Computed values

RuCoSi2 in P21, neutral Co vacancy, 32-atom cell
functional: DFT (PBEsol)
average displacement of first-nearest-neighbor atoms away from the defect site: -0.037 Å
maximum host-atom displacement Δr_max: 0.146 Å

ullmannite nickel antimony sulfide, neutral sulfur vacancy (V(S)), cell size N_atoms = 24
functional: r2SCAN meta-GGA
average displacement of first-nearest-neighbor atoms away from the defect site: -0.036 Å
maximum host-atom displacement Δr_max: 0.432 Å

cubic indium germanate, neutral oxygen vacancy (V(O)) (4-fold site), cell size N_atoms = 44
functional: DFT (PBEsol)
average displacement of first-nearest-neighbor atoms away from the defect site: -0.077 Å
maximum host-atom displacement Δr_max: 0.077 Å

Ru4GeSi3 in R3, no. 146, neutral ruthenium-on-germanium antisite defect (Ru(Ge)), cell size N_atoms = 32
functional: DFT (PBE)
average displacement of first-nearest-neighbor atoms away from the defect site: -0.033 Å
maximum host-atom displacement Δr_max: 0.238 Å

PtTe in R-3m, no. 166, neutral platinum vacancy (V(Pt)), cell size N_atoms = 28
functional: DFT (PBEsol)
average displacement of first-nearest-neighbor atoms away from the defect site: -0.326 Å
maximum host-atom displacement Δr_max: 0.402 Å

AlB2-type TiB2 in P6/mmm, neutral B vacancy, 24-atom cell
functional: r2SCAN meta-GGA
average displacement of first-nearest-neighbor atoms away from the defect site: 0.023 Å
maximum host-atom displacement Δr_max: 0.033 Å

Ga4YLi in P-6m2, no. 187, neutral yttrium-on-gallium antisite defect (Y(Ga)) (7-fold site), cell size N_atoms = 36
functional: DFT (PBE)
average displacement of first-nearest-neighbor atoms away from the defect site: 0.283 Å
maximum host-atom displacement Δr_max: 1.258 Å

GeSi3O8 in Cmmm, no. 65, neutral oxygen vacancy (V(O)) (site 3 of 3), cell size N_atoms = 24
functional: DFT (PBE)
average displacement of first-nearest-neighbor atoms away from the defect site: -0.025 Å
maximum host-atom displacement Δr_max: 0.088 Å

AlScYN3 in P3m1, no. 156, neutral aluminum vacancy (V(Al)), cell size N_atoms = 24
functional: DFT (PBE)
average displacement of first-nearest-neighbor atoms away from the defect site: 0.144 Å
maximum host-atom displacement Δr_max: 0.162 Å

LaAlGe (lanthanum aluminum germanide) in I4_1md, no. 109, neutral germanium-on-aluminum antisite defect (Ge(Al)), cell size N_atoms = 30
functional: DFT (PBE)
average displacement of first-nearest-neighbor atoms away from the defect site: 0.069 Å
maximum host-atom displacement Δr_max: 0.082 Å

Zn4CdMgO6 in P3m1, no. 156, neutral magnesium-on-zinc antisite defect (Mg(Zn)) (site 4 of 4), cell size N_atoms = 36
functional: r2SCAN meta-GGA
average displacement of first-nearest-neighbor atoms away from the defect site: -0.015 Å
maximum host-atom displacement Δr_max: 0.033 Å

AlGaSb2 in R3m, no. 160, neutral antimony vacancy (V(Sb)) (next to 1 Al and 3 Ga), cell size N_atoms = 28
functional: DFT-LDA
average displacement of first-nearest-neighbor atoms away from the defect site: -0.409 Å
maximum host-atom displacement Δr_max: 0.737 Å

La8Te in P-62m, no. 189, neutral lanthanum vacancy (V(La)) (13-fold site), cell size N_atoms = 27
functional: DFT (PBEsol)
average displacement of first-nearest-neighbor atoms away from the defect site: -0.026 Å
maximum host-atom displacement Δr_max: 0.218 Å

AlIn2Sc2N5 in C2/m, no. 12, neutral nitrogen vacancy (V(N)) (next to 2 In and 4 Sc), cell size N_atoms = 30
functional: r2SCAN meta-GGA
average displacement of first-nearest-neighbor atoms away from the defect site: -0.006 Å
maximum host-atom displacement Δr_max: 0.147 Å

HfTiCN in P4/mmm, no. 123, neutral titanium vacancy (V(Ti)), 32-atom supercell, -1% in-plane biaxial strain, (001)-oriented in the ordered crystal's frame
functional: DFT (PBEsol)
average displacement of first-nearest-neighbor atoms away from the defect site: 0.106 Å
maximum host-atom displacement Δr_max: 0.158 Å

AlGa2InSe6 in R3, no. 146, neutral gallium vacancy (V(Ga)) (site 2 of 2), cell size N_atoms = 30
functional: DFT (PBEsol)
average displacement of first-nearest-neighbor atoms away from the defect site: -0.082 Å
maximum host-atom displacement Δr_max: 0.152 Å

Al3PtCoRh in P4mm, no. 99, neutral platinum-on-cobalt antisite defect (Pt(Co)), cell size N_atoms = 24
functional: DFT (PBE)
average displacement of first-nearest-neighbor atoms away from the defect site: 0.077 Å
maximum host-atom displacement Δr_max: 0.079 Å

Ti3HfO8 in Cmmm, no. 65, neutral oxygen vacancy (V(O)) (site 3 of 3), cell size N_atoms = 24
functional: DFT (PBEsol)
average displacement of first-nearest-neighbor atoms away from the defect site: 0.375 Å
maximum host-atom displacement Δr_max: 0.440 Å

1T-platinum ditelluride, neutral platinum vacancy (V(Pt)), cell size N_atoms = 27
functional: DFT (PBE)
average displacement of first-nearest-neighbor atoms away from the defect site: 0.039 Å
maximum host-atom displacement Δr_max: 0.048 Å

MgPbSeTe in R3m, no. 160, neutral tellurium vacancy (V(Te)), cell size N_atoms = 28
functional: DFT (PBEsol)
average displacement of first-nearest-neighbor atoms away from the defect site: -0.089 Å
maximum host-atom displacement Δr_max: 0.392 Å

S-phase Al2CuMg, neutral magnesium-on-copper antisite defect (Mg(Cu)), cell size N_atoms = 32
functional: r2SCAN meta-GGA
average displacement of first-nearest-neighbor atoms away from the defect site: 0.152 Å
maximum host-atom displacement Δr_max: 0.203 Å

VTaN2 in P-6m2, no. 187, neutral vanadium vacancy (Vac(V)), cell size N_atoms = 36
functional: DFT (PBEsol)
average displacement of first-nearest-neighbor atoms away from the defect site: 0.117 Å
maximum host-atom displacement Δr_max: 0.166 Å

TaNb2W4Al in P4/mmm, neutral W-on-Al antisite, 32-atom cell
functional: r2SCAN meta-GGA
average displacement of first-nearest-neighbor atoms away from the defect site: -0.044 Å
maximum host-atom displacement Δr_max: 0.064 Å

SnGeSeTe in R3m, no. 160, neutral germanium vacancy (V(Ge)), cell size N_atoms = 28
functional: r2SCAN meta-GGA
average displacement of first-nearest-neighbor atoms away from the defect site: 0.059 Å
maximum host-atom displacement Δr_max: 0.126 Å

rock-salt titanium carbide in Fm-3m, no. 225, neutral titanium vacancy (V(Ti)), cell size N_atoms = 32
functional: DFT (PBEsol)
average displacement of first-nearest-neighbor atoms away from the defect site: 0.050 Å
maximum host-atom displacement Δr_max: 0.050 Å

Ti2Ta3C5 in C2/m, no. 12, neutral tantalum vacancy (V(Ta)) (site 1 of 2), cell size N_atoms = 30
functional: DFT (PBEsol)
average displacement of first-nearest-neighbor atoms away from the defect site: 0.055 Å
maximum host-atom displacement Δr_max: 0.079 Å

ZnMg5S6 in C2/m, no. 12, neutral magnesium vacancy (V(Mg)) (site 1 of 3), cell size N_atoms = 24
functional: r2SCAN meta-GGA
average displacement of first-nearest-neighbor atoms away from the defect site: 0.042 Å
maximum host-atom displacement Δr_max: 0.060 Å

SnTiSe4 in P3m1, no. 156, neutral selenium-on-titanium antisite defect (Se(Ti)), cell size N_atoms = 24
functional: PBE+D3(BJ)
average displacement of first-nearest-neighbor atoms away from the defect site: 0.050 Å
maximum host-atom displacement Δr_max: 0.124 Å

open-framework silicon (Si24), neutral single vacancy (V(Si)) (site 3 of 3), cell size N_atoms = 60
functional: DFT (PBEsol)
average displacement of first-nearest-neighbor atoms away from the defect site: -0.290 Å
maximum host-atom displacement Δr_max: 0.457 Å

Ti3Se4 in P63/m, neutral Se vacancy (4-fold site), 28-atom cell
functional: DFT (PBEsol)
average displacement of first-nearest-neighbor atoms away from the defect site: 0.074 Å
maximum host-atom displacement Δr_max: 0.086 Å

BiSbTe2 in P3m1, no. 156, neutral tellurium-on-bismuth antisite defect (Te(Bi)) (site 1 of 3), cell size N_atoms = 36
functional: PBE+D3(BJ)
average displacement of first-nearest-neighbor atoms away from the defect site: -0.017 Å
maximum host-atom displacement Δr_max: 0.070 Å

CoNi3Si8 in Pmmm, neutral Ni vacancy (site 1 of 2), 24-atom cell
functional: DFT (PBEsol)
average displacement of first-nearest-neighbor atoms away from the defect site: -0.122 Å
maximum host-atom displacement Δr_max: 0.144 Å